Simulation summary

Q: What does r2SCAN+rVV10 give for La<sub>6</sub>Ge<sub>3</sub>SeS<sub>2</sub> in C2/m, no. 12?
A: The unscreened plasma frequency is 1.31 eV, the root mean square (RMS) electron velocity on the Fermi surface is 3.16 ×10⁵ m/s, the figure of merit ρ<sub>0λ</sub> is 101 ×10⁻¹⁶ Ω m², the lowest free-carrier plasma energy is 1.07 eV, the max. plasma freq. is 1.46 eV and the electrical resistivity times electron mean free path (ρ·λ) for transport along the best axis is 82.2 ×10⁻¹⁶ Ω m².

Q: What does r2SCAN meta-GGA give for Ni3Pt2Au in P4/mmm?
A: The volume-normalized absorption cross section of a small nanosphere in water (400–700 nm) is 16 μm²/μm³ and the volume-normalized absorption cross section of a small nanosphere in water (700–1350 nm) is 3.1 μm²/μm³.